Simulation summary

Within DFT-HSE06, a two-dimensional crystal of SnZrHf2Se8 (remark: doubtful: the k-points may have missed a band edge, or a crossing of bands) is found to have a computed band gap Eg of 0.15 eV.

Experimentally, ZnS (sphalerite, F-43m) has a band gap of 3.6 eV. Within DFT-PBE, 15R-zinc monosulfide is found to have a computed band gap Eg of 2.04 eV.

Within PBE0@PBE, a two-dimensional crystal of In2SeS in R3m, #160 (1-layer-thick film) is found to have a computed band gap Eg of 3.15 eV.

Experimentally, bulk Sb2Te3 (phase not stated) has a band gap of 0.3 eV (thermal gap, slowly crystallized samples; zero gap also reported). Within PBE+D3(BJ), a two-dimensional crystal of Sb2Te3 (diantimony tritelluride) in Pnma, #62 (1-layer-thick film) (remark: doubtful) is found to have a computed band gap Eg of 0.79 eV.